ordered SrAuSb₀.₅As₀.₅ [#187]; r2SCAN+rVV10; real part of the dielectric function at 633 nm: 20; imaginary part of the dielectric constant at a wavelength of 633 nm: 16
MgGaSb [#62]; DFT (r2SCAN); real part of the dielectric function at 633 nm: 24; imaginary part of the dielectric constant at a wavelength of 633 nm: 49